First-principles data

With HSE06, we obtain for a (110)-oriented film of strontium telluride (thickness of about 9 Å, with substitution of the outermost Sr by Pb) a computed band-gap energy of 1.22 eV. With PBE, we obtain for Br2CsI2K3 (I4/mmm) a Voigt–Reuss–Hill shear modulus of 5.49 GPa, a Hill-averaged Young's modulus of 14.06 GPa, a single-crystal elastic constant C11 of 23.31 GPa, a single-crystal elastic constant C12 of 3.49 GPa, a single-crystal elastic constant C13 of 4.01 GPa and a single-crystal elastic constant C33 of 27.04 GPa. Calculations on Ag4Cs3KO4 (Imm2) with mBJ yield a m_e* of 0.53 mₑ. With LDA, we obtain for a neutral Bi vacancy in GeBiSbSe4 (R3m) (28-atom cell) a computed E_gap (HOMO-LUMO) of 0.000 eV.